Task: estimate the the study of a defect (r2SCAN, against HSE06's band edges, with one trapped carrier's self-interaction removed) result for interstitial Li (Li_{i}) in α-dibismuth trimolybdenum dodecaoxide.
Answer: mid-gap defect formation energy in the most favourable chemical-potential limit -0.43 eV and formation energy of the interstitial with the Fermi level at midgap, referenced to the pure element -3.64 eV

Task: estimate the r2SCAN, with the LDA for the positron result for NiZnGa [Pnma, #62].
Answer: bulk positron lifetime 118 ps

Task: estimate the r2SCAN+rVV10 result for GaSiSe [R-3m].
Answer: surface V_Se formation energy 3.51 eV

Task: estimate the r2SCANh result for Zn16Al16O15N16S [Cm].
Answer: magnetic moment per atom 0.0 Bohr magnetons per atom